Task: estimate the SevenNet-0 (machine-learned potential) result for trigonal TiSiC2 [P3m1].
Answer: atomic volume 11.7 Å³ per atom

Task: estimate the PET-OMAD-S (machine-learned potential) result for tetragonal Pb4CCl4 [I4/mmm].
Answer: atomic volume 24.4 Å³ per atom

Task: estimate the WC result for trigonal YGa5N6 [P-3m1].
Answer: directionally averaged hole effective mass (harmonic mean) 1.008 m_0

Task: estimate the DFT (LDA) result for orthorhombic chromium(II) orthosilicate (Cr2SiO4) [Fddd] (+1.5% axial strain in the [001] direction).
Answer: largest single-site spin moment (m_max) 3.508 μB

Q: What does MS2 give for tetragonal TaGa3 [I4/mmm] (-1% (001) biaxial strain)?
A: The N(E) within ~0.2 eV of EF is 0.181 states/eV per atom.

Q: What does DFT (LDA) give for orthorhombic Fe2Co3Pt [Cmmm]?
A: The N(E) within ~0.2 eV of EF is 0.969 states/eV per atom, the spin polarization P close to the Fermi level is -54.36 % and the largest single-site spin moment (m_max) is 2.659 μB.

Q: What does LAK give for tetragonal PbGe3 [P-4m2]?
A: The N(E) within ~0.2 eV of EF is 0.093 states/eV per atom.

Task: estimate the DFT-PBE result for monoclinic Pt2PdNiSi4 [Pm] (biaxially strained by +2.4% in the (100) plane, cell otherwise fixed).
Answer: N(E) within ~0.2 eV of EF 0.331 states/eV per atom, strain energy per atom 18.27 meV per atom and average in-plane normal stress (+ tensile, − compressive) 7.863 GPa

Q: What does DFT-PBEsol give for LaScFe4 [F-43m] (+3% uniaxial strain along [001], other dimensions held)?
A: The magnetic moment is 1.19 μB per atom.

Q: What does DFT-PBEsol give for monoclinic Sc2GeSiO7 [Cm]?
A: The formation energy per atom is -2.92 eV per atom.

Q: What does DFT-PBEsol give for 4H-silicon carbide [P63mc] (-1.6% (11-20) biaxial strain)?
A: The computed minimum vertical band gap is 3.237 eV.
As measured, unstrained SiC (3C, F-43m) has a smallest direct gap of 6.0 eV (298 K).

Q: What does HSEsol give for Sn2GeSiO8 [Cmm2]?
A: The computed Eg is 3.22 eV.